ωB97M-V/SMD//B3LYP-D4 run on first intermediate for W-O bond breaking with aqueous HF2⁻ as the etching species (WO3 represented by the WO2(OH)-OWO2OH cluster), 3 further explicit waters, etchant at 1 mol/L, a path on which the metal first binds the new group; at this point: with the bond whole and a new group other than water on the metal finished: bond order (Wiberg) of the W–O linkage to the departing fragment = 0.85